N vacancy in a stack of amorphous ZrO₂ sandwiched between TiN(001) electrodes, with an excess of 5.2 O per nm², at interface 1, in the electrode monolayer next to the oxide, with 5 Ti–defect bonds, 8.6×10¹³ cm⁻² by r²SCAN (remark: one site in one model; the defect moves or rebonds away from this site; includes another atom's leaving its site) -> shortest distance across the vacancy, Ti-Ti 3.07 Å
C vacancy in a stack of amorphous HfO2 between Ti3AlC(001) electrodes, 2.0 angstrom beneath interface no. 1 within the electrode, bonding partners 6 Ti, 7.2×10¹³ per square centimetre by r²SCAN (remark: one site in one model) -> shortest distance across the vacancy, Ti-Ti 2.80 Å
N vacancy in a stack of orthorhombic Hf0.5Zr0.5O2 between TiN(111) electrodes with 5.6 more O per nm², 3.5 angstrom beneath interface no. 1 within the electrode, bonding partners 6 Ti, 6.3×10¹³ per square centimetre by r²SCAN (remark: one site in one model) -> shortest distance across the vacancy, Ti-Ti 3.10 Å
N vacancy in a stack of amorphous HfO2 and amorphous SiO2 between TiN(001) electrodes with 1.7 more O per nm², 4.2 Å inside the electrode from interface 1 (with the amorphous HfO2), at a site bonded to 6 Ti, 8.6×10¹³ per cm² by r²SCAN (remark: one site in one model) -> shortest distance across the vacancy, Ti-Ti 3.05 Å